## the reaction Ni(CH3NC(CH3)NCH2)* → Ni* + CH3NC(CH3)NCH2* on Ni(111)
RPBE//rev-vdW-DF2 results
remark: this method puts whole depositions too far uphill
ΔEr (each adsorbed species calculated separately): 0.38 eV

## c-silicon, point defect Re_i, total magnetization (μB): 1 for q = 0, 2 for q = -1
HSE06 hybrid DFT results
remark: the spin is unsure; such energies were too low in their lab check
vertical photoionisation energy for electron release from charge state -1: 0.08 eV
vertical emission energy for radiative hole capture at charge state -1: 1.06 eV
optical ionization energy (vertical) for hole detrapping from charge 0: 1.11 eV

## surface reaction COH_ads → OH_ads + C_ads at the Al-terminated (110) surface of Al3Ta
harmonic transition-state theory on rev-vdW-DF2 results
remark: this method missed its lab check on barriers
base-10 logarithm of the forward reaction rate constant in s⁻¹ at 200 °C: 8.6
base-10 logarithm of the forward reaction rate constant in s⁻¹ at 300 °C: 9.3
base-10 logarithm of the forward reaction rate constant in s⁻¹ at 400 °C: 9.8

## CH3NHCH(a) → CH3NHC(a) + H(a) on the Si-terminated (111) face of CoSi2
harmonic transition-state theory on rev-vdW-DF2 results
remark: this method missed its lab check on barriers
base-10 logarithm of the forward reaction rate constant in s⁻¹ at 200 °C: 5.6
base-10 logarithm of the forward reaction rate constant in s⁻¹ at 300 °C: 7.1
base-10 logarithm of the forward reaction rate constant in s⁻¹ at 400 °C: 8.2
log10 of the backward rate constant in site⁻¹ s⁻¹ at 300 °C and unit coverages: 5.8

## bare (111)-oriented iridium surface, Cl atom (bonded to B) of intact adsorbed BCl3, at a coverage of 0.98/nm²
PBEsol ΔSCF on r2SCAN+rVV10 geometries results
remark: not checked against measurements; at best metastable, as a reacted form is lower
Cl 2p3/2 BE shift (after adding the work function of the surface without adsorbates, reference: Cl attached to B in BCl3 vapor): -2.70 eV

## gaseous GeEt2, name: diethylgermanium
B2GP-PLYP-D3(BJ)//ωB97X-D3(BJ) results
remark: not checked against measurements
vertical ionisation energy (VIE): 7.97 eV
adiabatic ionization energy: 7.53 eV
vertical EA: 0.48 eV
adiabatic EA: 0.59 eV
anion vertical electron detachment energy (VEDE): 0.63 eV

## amorphous InGaZnO4 (cooled at 270 K/ps), Ga atom (bonded to 4 O at 1.82 to 1.86 Å), defect-free, quenched sample 5
r2SCAN meta-GGA results
remark: such values missed their lab check; a learned potential made the glass
⁷¹Ga quadrupolar coupling constant C_Q: 15.4 MHz
quadrupole asymmetry parameter η: 0.68

## F⁻ attack on Ge(OH)3-OH with Ge–O bond breaking in aqueous medium, plus 3 explicit H2O, etchant conc. 1 M, proceeding associatively
PBE0-D3(BJ)/SMD//B3LYP-D4 results
remark: this method missed its lab check; in ωB97M-V/SMD it lies below a neighboring minimum, so is no barrier from that side
ΔG(TS2, 2 H transfers) vs. separated reactants at 25 °C: 62.0 kJ/mol

## C54 titanium disilicide in Fddd
rev-vdW-DF2 results
maximum phonon frequency without LO-TO splitting: 425 cm^-1
ZPE: 0.050 eV atom⁻¹
S_vib at 298 K per mole of formula units: 63.9 J/(mol K)

## NH3 binding to [In(NH3)3(H2O)3]³⁺ in water (giving [In(NH3)4(H2O)2]³⁺ + H2O)
PBE0-D3(BJ)/SMD//B3LYP-D4 with no outer waters results
remark: the same calculation in ωB97M-V/SMD missed its lab check; the method's mean absolute error on like measurements is 8.8 log units
log10 K_assoc at T = 25 °C: 7.0

## dissociative electron capture by BCl(NH2)2 in the gas phase giving BCl(NH2) + NH2⁻
PBE0-D3(BJ)//ωB97X-D3(BJ) results
remark: not checked against measurements
thermodynamic threshold (T = 0 K): 4.82 eV

## the reaction CH2NC* → CH2* + CN* on Si-terminated MnP-type RhSi(011) (axes b < a < c)
harmonic transition-state theory on optB88-vdW//rev-vdW-DF2 results
remark: the same calculation in rev-vdW-DF2 missed its lab check on barriers
base-10 logarithm of the forward reaction rate constant in s⁻¹ at 200 °C: 1.1
base-10 logarithm of the forward reaction rate constant in s⁻¹ at 300 °C: 3.4
base-10 logarithm of the forward reaction rate constant in s⁻¹ at 400 °C: 5.1
log10 of the backward rate constant in site⁻¹ s⁻¹ at 300 °C and unit coverages: 2.3

## anatase TiO2 in I41/amd, N on O's site, charge 0, spin 1/2, about C2v symmetry, nucleus: Ti with 5 O at 1.92 to 2.00 Å and 1 N at 1.98 Å, 1.98 Å from the atom with the most spin, mean of 2 alike
PBEsol on HSE06 geometries results
remark: this charge is never the stable one
A_iso(⁴⁷Ti): 3.00 MHz
dipolar hyperfine constant T for ⁴⁷Ti (A∥ = a_iso + 2T): 0.20 MHz
⁴⁷Ti quadrupolar coupling constant: 14.8 MHz
Voronoi atomic spin population ρ: -0.017 electrons

## first intermediate in the aqueous cleavage of the Si-N bond of Si(NH2)2(OH)-NHSiH3 (a cluster model of silicon nitride) by water (helped by acetic acid), 3 further explicit waters, etchant at 1 mol/L, associative path; at this point: adduct
ωB97M-V/SMD//B3LYP-D4 results
Si-N Wiberg bond order (bond to the leaving group): 0.76
intrinsic atomic orbital (IAO) charge on the Si center: 1.76 e
leaving N atom charge (IAO): -1.19 e

## clean GaAs(110) slab, Mo atom (bonded to 2 O and 2 Cl, and to As of the surface) of intact adsorbed MoO2Cl2, at a coverage of 0.74/nm²
r2SCAN+rVV10 results
Mo-O bond distance: 1.73 Å
shortest Mo–Cl bond length: 2.28 Å
d_max(Mo–Cl): 2.35 Å
Mo–As(surf) bond length: 2.74 Å
vertical position with respect to the top non-H surface atom prior to adsorption: 1.6 Å

## clean (-111)-oriented slab of monoclinic HfO2, etch step CH3Cl(g) → CH3 (on 1 O) + Cl (on 1 Hf) (CH3Cl breaking its C-Cl bond), lateral cell area of 1.31 nm²
r2SCAN+rVV10 results
difference in zero-point energy between the transition state and the adsorbed state (TS minus adsorbed): -0.02 eV
zero-point correction to the apparent activation barrier, measured from the separated reactants: 0.03 eV
zero-point energy change upon adsorption prior to reaction: 0.05 eV
zero-point energy correction to the reaction energy, from separated reactants to product: 0.07 eV

## the gas-phase ligand exchange MoOCl4 + Al(C2H5)3 → MoO(C2H5)Cl3 + Al(C2H5)2Cl
PBE0-D3(BJ)//ωB97X-D3(BJ) results
remark: not checked against measurements
molar reaction enthalpy ΔrH at T = 298 K: -103.3 kJ/mol

## the aqueous oxidation of the Ge-H bond of Ge(GeH3)(OH)2-H (a cluster model of germanium) by H2O2, 3 further explicit waters, etchant at 1 mol/L, one-step oxidation
ωB97M-V/SMD//B3LYP-D4 results
remark: this method missed its lab check; probably too high, as this functional overestimates saddles with a long O-O bond
Gibbs energy barrier at 25 °C measured from the free reactants (Ge-H and O-O bond scission, Ge-O and H-O bond formation, transfer of 4 H): 161.9 kJ/mol

## S–Hf pair (neutral atoms, isolated), lowest electronic state found, head-on collision, vs. center-of-mass energy
scalar-relativistic r2SCAN results
remark: not checked against measurements; lacks spin-orbit coupling, which matters here
apsis of the collision at 1 eV: 1.656 Å
apsis of the collision at 3 eV: 1.610 Å
apsis of the collision at 10 eV: 1.494 Å
apsis of the collision at 30 eV: 1.310 Å
apsis of the collision at 100 eV: 1.044 Å
apsis of the collision at 300 eV: 0.809 Å

## low-cristobalite SiO2(101) with 4.9 single silanol groups per square nanometre, reaction O-H* + SiH2(NEt2)2 → O-SiH2(NEt2)* + HNEt2 (first ligand exchange), 1.63 nm² slab cell
HSE06-D3(BJ)//r2SCAN+rVV10 results
remark: r2SCAN+rVV10 missed its lab check on barriers
activation energy from the adsorbed state: 0.36 eV
ΔE‡ measured from the infinitely separated reactants: -0.71 eV
reverse activation barrier measured from the adsorbed final state: 0.76 eV
ΔE‡_overall, largest rise from any state to a subsequent one, desorption step included: 0.42 eV

## ferroelectric Pca2_1 ZrO2(001) film sandwiched between Ag(111) electrodes under short-circuit conditions, 8-cation-layer monodomain film, abrupt interfaces, face-centered cubic silver strained to match, cubic fluorite as the polarization reference
LDA on r2SCAN+rVV10 geometries results
remark: not checked against measurements; the electrode is strained by up to 5.3%
normal component of the electric field within the film (negative if directed against the polarisation): -1.0 MV/cm

## breakdown of AlH2(CH3) already adsorbed on Al/Ni-terminated NiAl(110) into AlH2* and CH3*
optB88-vdW//rev-vdW-DF2 results
remark: this method puts whole depositions too far uphill
ΔEr (each adsorbed species calculated separately): 0.81 eV

## Nb3In in Pm-3n, r2SCAN structure
HSE06 + Boltzmann transport with a constant relaxation time results
remark: the same calculation in r2SCAN missed its lab check on Hall coefficients for a constant mean free path; the lattice has imaginary phonons at 295 K in one or more functionals; the mean Hall coefficient's sign depends on the scattering that is assumed
ordinary Hall effect (OHE) coefficient at 295 K (weak field, negative for electrons): 0.888 ×10⁻¹⁰ m³/C

## gas-phase dissociative electron attachment e⁻ + TiCp(NH2)2 → TiCp(NH2)⁻ + NH2
PBE0-D3(BJ)//ωB97X-D3(BJ) results
remark: not checked against measurements; a ground state's spin is unsure
thermodynamic threshold (T = 0 K): 3.78 eV

## layered hexagonal AlN (layers constrained to be planar) with 16.7% of the cations replaced by In atoms that fill adjacent basal planes one after another, fully relaxed Al40In8N48 supercell
r2SCAN+rVV10 results
remark: not checked against measurements
energy relative to the wurtzite phase: 323.3 meV per formula unit

## gas-phase CH3CH2I activation by Co(CO)3 through oxidative addition to yield Co(C2H5)I(CO)3
transition-state theory with Eckart tunneling on PW6B95-D3(BJ)//ωB97X-D3(BJ) results
remark: the same calculation in ωB97M-V missed its lab check on rates; may be far slower at low pressure; backside and radical paths weren't searched
log10 k at 100 °C (high-pressure limit, k in cm³ molecule⁻¹ s⁻¹): -22.6
log10 k at 200 °C (high-pressure limit, k in cm³ molecule⁻¹ s⁻¹): -20.9
log10 k at 300 °C (high-pressure limit, k in cm³ molecule⁻¹ s⁻¹): -19.8
log10 k at 400 °C (high-pressure limit, k in cm³ molecule⁻¹ s⁻¹): -19.0

## W (110), bare, reaction Hf(NMe2)4 → Hf(NMe2)3* + NMe2* (Hf(NMe2)4 = tetrakis(dimethylamido)hafnium) at a full inhibitor layer of HCOOH (bound by HCOOH → CHO2* + ½ H2; 7.4 per nm²), in-plane cell area 1.48 nm², pressure of the gas 10 Pa
transition-state theory on optB88-vdW//r2SCAN+rVV10 results
remark: not checked against measurements; from a constrained structure, not a true saddle; the inhibitors move aside, over an unknown barrier; with estimated vibrations
log k (base 10, k in s⁻¹) for the surface reaction from the adsorbed state at 250 °C: -24.4

## bond scission in a free GaCl3(AsH3) molecule to form GaCl3 and AsH3
r2SCAN-D4//ωB97X-D3(BJ) results
remark: not checked against measurements
BDE at 0 K: 0.56 eV

## rhombohedral barium titanate, point defect Cu_i
DD-RSH-CAM results
remark: a lower state may be missing; this method missed its lab check on levels
PL FWHM (300 K, hole capture, initial charge +1): 0.80 eV

## Br-covered Cu(100) at a coverage of 7.9 Br atoms/nm², starting from the clean surface, reaction HBr(g) → Br(surface) + 1/2 H2(g), lateral cell area of 1.01 nm²
rev-vdW-DF2//r2SCAN+rVV10 results
remark: r2SCAN+rVV10 missed its lab check
mean differential reaction energy over the range from zero to this coverage: -1.39 eV

## gas-phase reaction ZrCp(OiPr)3 → ZrCp(OiPr)2 + OiPr
r2SCAN-D4//PBE0-D3(BJ) results
remark: not checked against measurements
bond dissociation enthalpy, ΔH_298: 431.6 kJ/mol

## bare Ru(0001) facet, reaction BCl3 → BCl2* + Cl* (dissociative adsorption), 1.01 nm² slab cell
r2SCAN+rVV10 results
ZPE shift of the forward reaction barrier, from the adsorbed state: -0.01 eV
ΔZPE of the transition state relative to the separated reactants: -0.04 eV
ZPE shift of the initial-state adsorption energy (before reaction): -0.02 eV
zero-point energy correction to the reaction energy from the separated reactants to the product: -0.01 eV